formula  symmetry  method  remark  piezoelectric stress coefficient e31 [C m⁻²]  piezoelectric stress coefficient e32 [C m⁻²]  piezoelectric stress coefficient e33 [C m⁻²]  piezoelectric stress coefficient e34 [C m⁻²]  piezoelectric stress coefficient e35 [C m⁻²]  piezoelectric stress coefficient e36 [C m⁻²]
PtSi3P2  P1  r2SCAN meta-GGA  signs depend on the cell's orientation  -0.05  -0.03  0.07  -0.17  0.09  0.03